According to HSE06 hybrid DFT, phosphorus in an interstitial position (Pᵢ) in gallium(III) nitride (neutral, 1 unpaired electron) (remark: from a small supercell, whose images affect the defect strongly) has a nearest-neighbor P–N distance of 1.61 Å, a bond-stretching force constant k between P and its nearest N neighbor of 34.9 eV/Å², a nearest-neighbor P–Ga distance of 2.15 Å, a bond-stretching force constant k between P and its nearest Ga neighbor of 16.1 eV/Å², a d(P–Ga) for the 2nd closest Ga atom of 2.18 Å and a k_stretch(P–Ga) for the 2nd closest Ga atom to P of 14.7 eV/Å².